DFT results

Task: estimate the LDA result for cubic SnTiBa2O6 (Fm-3m, #225).
Answer: E_form -3.11 eV atom⁻¹

Q: What does LAK give for BaSrN6Cl2 (Pm) (remark: doubtful)?
A: The directionally averaged hole effective mass (harmonic mean) is 6.614 mₑ.

Q: What does HSE06 give for monoclinic SnSe2O6 (P21/c, #14) (-2.4% biaxial strain in the (100) plane)?
A: The lowest ω_opt(Γ) (< 0 if imaginary) is 35.70 cm⁻¹.

Task: estimate the PBEsol result for trigonal ordered InP0.5As0.25Sb0.25 (P3m1, #156).
Answer: E_form -0.12 eV atom⁻¹

Task: estimate the DD-RSH-CAM result for rhombohedral Sr2KO6I (R-3, #148) (-1.5% biaxial strain in the (11-20) plane).
Answer: calculated band-gap energy 7.16 eV

Task: estimate the CAM-B3LYP result for rhombohedral SnPbSSe (R3m, #160) (at 1.5 GPa).
Answer: V/N 28.1 Å^3/atom

Task: estimate the r2SCAN result for tetragonal ordered Mg0.5Cd0.5PtIn (P-4m2, #115) (-2% biaxial strain in the (001) plane).
Answer: lowest ω_opt(Γ) (< 0 if imaginary) 77.74 cm⁻¹

Q: What does r2SCAN give for Li5PTe (P4/mmm)?
A: The m_e* is 0.41 mₑ.